{"compound": "Ti-Ag-Al compound TiAg6Al6", "space_group": "Immm, #71", "system": "on the lattice of TiCu6Al6", "method": "GGA-PBEsol", "calculated band-gap energy [eV]": 0.00}